- Mo4Si2CN (P-3m1): PET-OMat-S (machine-learned potential) formation energy -0.17 eV/atom
- orthorhombic Pb2CdS3 (Immm): SG4 volume 23.6 Å³/atom